Simulation summary

| crystal | system | functional | remark | result |
|---|---|---|---|---|
| gaseous Co(O)H2 | name: dihydridooxocobalt | ωB97M-V//ωB97X-D3(BJ) | a ground state's spin is unsure | Co 3d share of the extra electron's orbital in the relaxed anion 86 %; O 2p share of the extra electron's orbital in the relaxed anion 6 %; Co 4s share of the extra electron's orbital in the relaxed anion 5 %; root-mean-square radius of the extra electron's orbital in the relaxed anion 1.0 Å |
| gaseous CoH2F | name: fluorodihydridocobalt | ωB97M-V//ωB97X-D3(BJ) | a structure keeps a stray imaginary mode | Co 3d share of the extra electron's orbital in the relaxed anion 94 %; F 2p share of the extra electron's orbital in the relaxed anion 5 %; root-mean-square radius of the extra electron's orbital in the relaxed anion 0.8 Å |
| gaseous Co(allyl)(CO)2 | name: (allyl)dicarbonylcobalt | ωB97M-V//ωB97X-D3(BJ) | - | Co 3d share of the extra electron's orbital in the relaxed anion 66 %; C 2p share of the extra electron's orbital in the relaxed anion 18 %; O 2p share of the extra electron's orbital in the relaxed anion 5 %; root-mean-square radius of the extra electron's orbital in the relaxed anion 1.4 Å |
| gaseous Co(MeCp)H | name: hydrido(methylcyclopentadienyl)cobalt | ωB97M-V//ωB97X-D3(BJ) | - | Co 3d share of the extra electron's orbital in the relaxed anion 92 %; C 2p share of the extra electron's orbital in the relaxed anion 6 %; root-mean-square radius of the extra electron's orbital in the relaxed anion 1.0 Å |
| gaseous CoHCl2 | name: dichlorohydridocobalt | ωB97M-V//ωB97X-D3(BJ) | - | Co 3d share of the extra electron's orbital in the relaxed anion 89 %; Cl 3p share of the extra electron's orbital in the relaxed anion 11 %; root-mean-square radius of the extra electron's orbital in the relaxed anion 1.1 Å |
| gaseous Co(allyl)(CO) | name: (allyl)(carbonyl)cobalt | ωB97M-V//ωB97X-D3(BJ) | - | Co 3d share of the extra electron's orbital in the relaxed anion 95 %; root-mean-square radius of the extra electron's orbital in the relaxed anion 0.8 Å |
| gaseous CoCl2 | name: cobalt dichloride | ωB97M-V//ωB97X-D3(BJ) | - | Co 3d share of the extra electron's orbital in the relaxed anion 68 %; Co 4s share of the extra electron's orbital in the relaxed anion 30 %; root-mean-square radius of the extra electron's orbital in the relaxed anion 1.2 Å |
| gaseous CoF(OH) | name: fluoro(hydroxo)cobalt | ωB97M-V//ωB97X-D3(BJ) | - | Co 3d share of the extra electron's orbital in the relaxed anion 50 %; Co 4s share of the extra electron's orbital in the relaxed anion 46 %; root-mean-square radius of the extra electron's orbital in the relaxed anion 1.5 Å |
| gaseous CoCp(CO)2 | name: dicarbonyl(cyclopentadienyl)cobalt | ωB97M-V//ωB97X-D3(BJ) | spin-contaminated | Co 3d share of the extra electron's orbital in the relaxed anion 62 %; C 2p share of the extra electron's orbital in the relaxed anion 21 %; C 2s share of the extra electron's orbital in the relaxed anion 12 %; share of the extra electron's orbital in the relaxed anion that lies outside the free atoms' occupied shells 4 %; root-mean-square radius of the extra electron's orbital in the relaxed anion 1.6 Å |
| gaseous CoBr(CO) | name: bromo(carbonyl)cobalt | ωB97M-V//ωB97X-D3(BJ) | spin-contaminated | Co 3d share of the extra electron's orbital in the relaxed anion 64 %; Co 4s share of the extra electron's orbital in the relaxed anion 33 %; root-mean-square radius of the extra electron's orbital in the relaxed anion 1.3 Å |
| gaseous CoMe(CO) | name: carbonyl(methyl)cobalt | ωB97M-V//ωB97X-D3(BJ) | spin-contaminated | Co 3d share of the extra electron's orbital in the relaxed anion 62 %; Co 4s share of the extra electron's orbital in the relaxed anion 35 %; root-mean-square radius of the extra electron's orbital in the relaxed anion 1.4 Å |